First-principles data

* borophosphosilicate glass with three B and two P to 14 Si (modelled as Si28B6P4O75), reaction P=O + H2 → P(H)-OH of one molecule with one P=O bond, at one 1.46 Å bond picked for a low transition state, with the attacked P bonded to O at 1.46, O at 1.55, O at 1.57 and O at 1.57 Å, and the double bond's O to 1 P, before the molecule comes: r2SCAN+rVV10 (remark: the glass is a bond-switching model) Bader effective charge of the P being attacked 3.77 e, QTAIM charge of the double-bond oxygen atom -1.48 e